r2SCAN+rVV10 run on ordered GeSe₀.₂₅S₀.₇₅ [No. 2], I-for-S substitution, ordered alloy, Wyckoff position 2i, coordinated by 3 Ge at an average distance of 2.43 Å finished: Bader charge of the I atom in charge state +1 = -0.33 e